DFT results

crystal; symmetry; theory; ΔHf [eV atom⁻¹]
LaNi3Si2; Imma, No. 74; PBE; -0.65
ordered CuCl0.5Br0.5; P3m1, No. 156; vdW-DF-C09; -0.40